Simulation summary

Cu2TlBSe4 [I-4] by PBEsol -> Voigt–Reuss–Hill shear modulus 27.37 GPa, isotropic Young's modulus in the Voigt–Reuss–Hill (VRH) scheme 72.90 GPa, highest zone-center phonon frequency of the computed cell 519.4 cm-1, enthalpy of mixing ΔH_mix from the I-42d end members CuBSe2 and CuTlSe2 35.36 meV per atom, VRH Poisson's ratio 0.332, polycrystalline longitudinal sound velocity 4.052 km s⁻¹
Ni2Ir [P-6m2] by r2SCAN (remark: doubtful) -> Voigt–Reuss–Hill shear modulus 102.9 GPa, isotropic Young's modulus in the Voigt–Reuss–Hill (VRH) scheme 272.4 GPa, elastic tensor component C11 442.1 GPa, elastic tensor component C12 200.9 GPa, elastic tensor component C13 152.2 GPa, elastic tensor component C33 420.5 GPa
Hf2WNi [P4/mmm] by SevenNet-l3i5 (machine-learned potential) -> Voigt–Reuss–Hill shear modulus 35.43 GPa, isotropic Young's modulus in the Voigt–Reuss–Hill (VRH) scheme 99.20 GPa, elastic tensor component C11 221.5 GPa, elastic tensor component C12 136.5 GPa, elastic tensor component C13 143.9 GPa, elastic tensor component C33 197.5 GPa
Rb2CuAgZn2Se4 [C2/m] by PET-MAD-S 1.6 (machine-learned potential) -> Voigt–Reuss–Hill shear modulus 7.86 GPa, isotropic Young's modulus in the Voigt–Reuss–Hill (VRH) scheme 21.02 GPa, highest zone-center phonon frequency of the computed cell 306.1 cm-1, VRH Poisson's ratio 0.337, polycrystalline longitudinal sound velocity 2.565 km s⁻¹, polycrystalline transverse sound velocity 1.271 km s⁻¹
CaCuAg [Imma] by MACE-MPA-0 (machine-learned potential) -> Voigt–Reuss–Hill shear modulus 21.31 GPa, isotropic Young's modulus in the Voigt–Reuss–Hill (VRH) scheme 56.18 GPa, VRH Poisson's ratio 0.318, polycrystalline longitudinal sound velocity 3.728 km s⁻¹, polycrystalline transverse sound velocity 1.924 km s⁻¹, Debye temperature from elastic wave velocities 234.9 K
RbOsF6 [R-3] by PBEsol -> Voigt–Reuss–Hill shear modulus 6.94 GPa, isotropic Young's modulus in the Voigt–Reuss–Hill (VRH) scheme 17.34 GPa, elastic tensor component C11 22.63 GPa, elastic tensor component C12 6.43 GPa, elastic tensor component C13 4.93 GPa, elastic tensor component C33 25.84 GPa
Ti2SnO6 [Ima2] by rigid-ion Morse (force field) -> Voigt–Reuss–Hill shear modulus 8.37 GPa, isotropic Young's modulus in the Voigt–Reuss–Hill (VRH) scheme 22.50 GPa, VRH Poisson's ratio 0.344, polycrystalline longitudinal sound velocity 3.277 km s⁻¹, polycrystalline transverse sound velocity 1.598 km s⁻¹, Debye temperature from elastic wave velocities 206.0 K
ordered Mg0.2Hg0.2Zn0.6Te [R3m] by MACE-MPA-0 (machine-learned potential) -> Voigt–Reuss–Hill shear modulus 17.06 GPa, isotropic Young's modulus in the Voigt–Reuss–Hill (VRH) scheme 44.88 GPa, elastic tensor component C11 64.47 GPa, elastic tensor component C12 32.02 GPa, elastic tensor component C13 23.90 GPa, elastic tensor component C33 76.86 GPa
NbGe2 [Fddd] by PET-OMat-S (machine-learned potential) -> Voigt–Reuss–Hill shear modulus 91.38 GPa, isotropic Young's modulus in the Voigt–Reuss–Hill (VRH) scheme 225.6 GPa, VRH Poisson's ratio 0.235, polycrystalline longitudinal sound velocity 5.753 km s⁻¹, polycrystalline transverse sound velocity 3.388 km s⁻¹, Debye temperature from elastic wave velocities 438.6 K
ordered Cs1.5K0.5S [P-4m2] by PET-OMAD-S (machine-learned potential) -> Voigt–Reuss–Hill shear modulus 3.49 GPa, isotropic Young's modulus in the Voigt–Reuss–Hill (VRH) scheme 9.84 GPa, elastic tensor component C11 22.53 GPa, elastic tensor component C12 18.02 GPa, elastic tensor component C13 13.42 GPa, elastic tensor component C33 28.42 GPa
MgAlPSe [R3m] by PET-OMat-S (machine-learned potential) -> Voigt–Reuss–Hill shear modulus 29.07 GPa, isotropic Young's modulus in the Voigt–Reuss–Hill (VRH) scheme 75.13 GPa, elastic tensor component C11 106.5 GPa, elastic tensor component C12 38.89 GPa, elastic tensor component C13 33.21 GPa, elastic tensor component C33 119.3 GPa
CsSnSb [R3m] by PBEsol -> Voigt–Reuss–Hill shear modulus 13.58 GPa, isotropic Young's modulus in the Voigt–Reuss–Hill (VRH) scheme 33.98 GPa, elastic tensor component C11 41.15 GPa, elastic tensor component C12 14.54 GPa, elastic tensor component C13 12.38 GPa